According to r2SCAN, a defect pair of a native C interstitial and an Al atom occupying a Si lattice site (C_i–Al_Si) in 4H-SiC (4H polytype, charge -1, Cs symmetry, local vibrational mode: the 2nd highest of 2, in a phonon gap) (remark: its lab check passed, but had no case like this) has an isotope shift of the harmonic wavenumber (¹³C in place of ¹²C at the defect's C) of -4.4 cm-1.